## reaction Ti(CH3CH(CH3)OH)(CH3CH(CH3)O)2(NH)* → Ti(CH3CH(CH3)O)2(NH)* + CH3CH(CH3)OH* on N/Ti-terminated TiN(100)
rev-vdW-DF2 results
Ti-O separation at the saddle point for the dissociating bond: 3.68 Å
ν‡ (magnitude of the imaginary frequency, fixed slab): 29 1/cm
net Bader charge of the adsorbate at the transition state: -0.61 e
zero-point energy correction to the forward activation energy: -0.03 eV